Q: What does PBE give for InGaNSb [R3m, #160] (remark: doubtful)?
A: The unscreened plasma energy averaged over polarisation directions is 2.861 eV and the ħω_p,ab is 3.230 eV.

Task: estimate the PBE result for RuCoAl2 [Fm-3m].
Answer: unscreened plasma energy averaged over polarisation directions 5.590 eV, ⟨ρλ⟩ (orientational average) 10.28 10⁻¹⁶ Ω m², Poisson's ratio ν_H in the Hill approximation 0.254, longitudinal sound speed in the polycrystalline material 6.955 km s⁻¹, transverse sound velocity v_t of the polycrystalline aggregate 3.992 km s⁻¹ and Debye temperature derived from elastic moduli 566.8 K

Q: What does PBEsol give for CoCu2 [Fm-3m, #225] (remark: doubtful)?
A: The unscreened plasma energy averaged over polarisation directions is 5.343 eV.

Q: What does PBEsol give for Ga2Sn [P63/mmc]?
A: The unscreened plasma energy averaged over polarisation directions is 9.202 eV, the unscreened plasma frequency along c is 9.655 eV, the ⟨ρλ⟩ (orientational average) is 7.653 10⁻¹⁶ Ω m², the bulk resistivity × MFP, basal plane is 8.057 10⁻¹⁶ Ω m² and the ρλ along the c-axis is 6.954 10⁻¹⁶ Ω m².